Ca4Ga8SnGe3 (space group I4/mmm); PET-MAD-S 1.6 (machine-learned potential); Debye temperature from elastic constants: 276.6 K
Ti5MoMn6 (space group Immm); DFT (r2SCAN); Debye temperature from elastic constants: 497.6 K
Cu2B2S2TeSe (space group C2); hybrid DFT (HSE06); Debye temperature from elastic constants: 400.5 K
Au2In (space group Cmc2_1); DFT (PBEsol); Debye temperature from elastic constants: 158.6 K
HgP2 (space group P4_32_12); DFT (PBEsol); Debye temperature from elastic constants: 264.6 K
gallium tantalate (space group C2/m); DFT (PBEsol); Debye temperature from elastic constants: 411.9 K
Co4P4TeSe3 (space group Pc); hybrid DFT (HSE06); Debye temperature from elastic constants: 543.0 K
ZnPb3Se4 (space group Pm-3m); MACE-MPA-0 (machine-learned potential); Debye temperature from elastic constants: 186.3 K
PdAu4Al (space group Amm2); DFT (PBEsol); Debye temperature from elastic constants: 183.3 K
Y2Ge5 (space group Pmmn); DFT (PBEsol); Debye temperature from elastic constants: 345.6 K
RbNaCdTe2 (space group Cccm); DFT (PBEsol); Debye temperature from elastic constants: 122.2 K
Al2B2P3As (space group P3m1); DFT (PBEsol); Debye temperature from elastic constants: 544.5 K